Calculated properties

formula  space group  expt.  functional  result
four-coordinate vacancy next to Sc in HfO2 (Δμ(O) = −1 eV)  -  -  Ours   (r2SCAN, Freysoldt)  energy depth of the first captured electron 1.84 eV; relaxation energy of the first added electron 1.09 eV; U value of the defect 0.494 eV
wurtzite indium(III) phosphide  -  InP (F-43m): cohesive energy 3.48 eV per atom; InP (zincblende, F-43m): density 4.8 g/cm³  DFT-r2SCAN  density ρ 4.70 g/cm³; decomposition energy (negative if stable) -277 meV per atom; cohesive energy per atom 3.27 eV atom⁻¹
barium tetrafluorostannate (BaSnF4)  #129  -  DFT-r2SCAN  magnetic moment per atom 0.00 μB per atom
cesium palladium antimonide CsPdSb  #129  -  r2SCAN+rVV10  density ρ 6.26 g/cm³; cohesive energy per atom 3.17 eV atom⁻¹; Fermi-level density of states 0.811 per eV per atom
AcAlN2  P21/c  -  r2SCAN+rVV10  decomposition energy (negative if stable) 24 meV per atom
lanthanum nickel iodide La2Ni2I  #187  -  DFT-r2SCAN  V/N 26.1 Å^3/atom
chalcopyrite CuBTe2  -  -  DFT-HSE06  V/N 21.7 Å^3/atom
cadmium metaphosphate (CdP2O6)  #82  -  DFT-r2SCAN  formation energy per atom -2.10 eV atom⁻¹